DFT-r2SCAN run on tetragonal Ti2N (dititanium nitride) (P4_2/mnm), Pt diffusion by exchange with a vacancy, on the Ti sublattice, in a pair with one Ti vacancy finished: μ(Pt) in the lowest-energy state = 0.0 μ_B, relaxation volume in the lowest-energy state = -2.4 Å³, minimum Pt-N distance in the ground state = 2.07 Å